Computed values

| Compound | System | Functional | Remark | Ga 2p binding energy shift with respect to the corresponding site in the pristine bulk [eV] | Ga 2p core-level binding energy shift relative to the average over Ga sites in the perfect crystal [eV] |
|---|---|---|---|---|---|
| β-Ga2O3 | Ca–vacancy complex (Ca(Ga)–V(O)), charge -1, on the O site with 3 Ga at 1.84 to 1.94 Å and the Ga site with 6 O at 1.94 to 2.07 Å, atom: Ga with 3 O at 1.87 to 1.91 Å and 1 Ga at 2.53 Å, 1.6 Å from the defect | PBEsol ΔSCF on r2SCAN geometries | such values missed their lab check, which had only other elements | -0.55 | -0.48 |